Calculated properties

Crystal & Symmetry & Functional & Remark & Highest Γ-point phonon frequency [1/cm] \\
\hline
Ca2Mg3Pd2 & C2/m & PET-OMat-S (machine-learned potential) & without LO-TO splitting & 265 \\